DFT results

1. orthorhombic SiO₂(010) slab [Pna2₁, #33], slab thickness = 14.1 Å: HSE06@PBE ionization potential (IP) 9.42 eV; vs experiment: SiO2 (amorphous): ionisation energy = 9.4 eV